DFT results

Task: estimate the r2SCAN+rVV10 result for a free-standing (-111) film of 5 cation layers cut from monoclinic (P21/c) ZrO2 (with 4 H2O taken up on each face per 44 Å² cell) (remark: not checked against measurements).
Answer: expansion (+) or contraction (−) of the 1–2 cation layer spacing relative to bulk (numbering starts at the outermost layer, both faces averaged) 0.0 % and expansion (+) or contraction (−) of the 2–3 cation layer spacing relative to bulk (numbering starts at the outermost layer, both faces averaged) 0.3 %

Q: What does r2SCAN+rVV10 give for a free-standing (100) film of 6 cation layers cut from tetragonal (P42/nmc) HfO2 (indexed on a 3.6 × 3.6 × 5.2 Å cell, bare) (remark: this method missed its lab check; the film left that phase as it relaxed, and what it became depends on the search)?
A: The expansion (+) or contraction (−) of the 1–2 cation layer spacing relative to bulk (numbering starts at the outermost layer, both faces averaged) is -35.5 %, the expansion (+) or contraction (−) of the 2–3 cation layer spacing relative to bulk (numbering starts at the outermost layer, both faces averaged) is 40.2 % and the expansion (+) or contraction (−) of the 3–4 cation layer spacing relative to bulk (numbering starts at the outermost layer, both faces averaged) is -29.6 %.

Task: estimate the r2SCAN+rVV10 result for a free-standing (010) film of 6 cation layers cut from antipolar orthorhombic (Pbca) Hf0.5Zr0.5O2 (indexed on a 10.0 × 5.2 × 5.1 Å cell, Hf and Zr in alternate planes, with 5 H2O taken up on each face per 51 Å² cell) (remark: not checked against measurements; some molecules are loosely bound and turn easily; sensitive to the arrangement of H).
Answer: relative change in interlayer spacing from the bulk value for cation layers 1 and 2 (layer 1 at the face with the higher vacuum level) 0.6 %, relative change in interlayer spacing from the bulk value for cation layers 2 and 3 (layer 1 at the face with the higher vacuum level) 0.0 %, relative change in interlayer spacing from the bulk value for cation layers 3 and 4 (layer 1 at the face with the higher vacuum level) 0.0 %, relative change in interlayer spacing from the bulk value for cation layers 4 and 5 (layer 1 at the face with the higher vacuum level) 0.0 % and relative change in interlayer spacing from the bulk value for cation layers 5 and 6 (layer 1 at the face with the higher vacuum level) 0.6 %